First-principles data

the gas-phase reaction e + MoF₂ → MoF + F⁺ + 2e was studied in CCSD(T)//ωB97X-D3(BJ) (remark: not checked against measurements), where its thermodynamic threshold energy at 0 K equals 22.58 eV.